Calculated properties

Mn₂N (dimanganese nitride) (P4₂/mnm) | DFT-r2SCAN | magnetic moment 0.00 μB per atom
PdO2 (R-3m) | DFT-r2SCAN | mean atomic volume 14.0 Å³/atom
Pt2P2S3 (C2/c), (100) surface | DFT-r2SCAN | surface formation energy 0.05 J/m²
Be₃ZnTe₄(120) slab (Pmn2₁) | DFT-r2SCAN | surface formation energy 0.36 J/m²
RuCo₃B₅ (Cmcm) | DFT-r2SCAN (remark: the magnetic order is undecided) | largest atom-resolved magnetic moment 0.44 Bohr magnetons | μ_0M_s 0.00 T | abs(P(E_F)) 0.00 % | energy by which FM order is favored over the best competing order 0.0 meV per magnetic atom
Pd₂Te (Pnma) | DFT-r2SCAN | rms electron velocity at the Fermi level 4.62 10⁵ m/s | ω_p (E ∥ a) 3.14 eV | b-axis plasma energy ħω_p 4.35 eV | c-axis plasma energy ħω_p 3.63 eV
IrLa₂Te (R3̄m) | DFT-r2SCAN | avg. imaginary dielectric constant from band-to-band transitions (800–2500 nm) 5.7 | volume-normalized absorption cross-section of a small spherical particle in water, averaged over λ = 700–1350 nm 6.9 μm² per μm³ | volume-normalized absorption cross-section of a small spherical particle in water, averaged over λ = 400–700 nm 8.0 μm² per μm³
Sr3Hg3Sb4 (I-43d), temperature: 300, bands: hse06, carriers: electrons, doping: 19 | strained cells' stresses (r²SCAN) | longitudinal elastic constant supplied to AMSET 73 GPa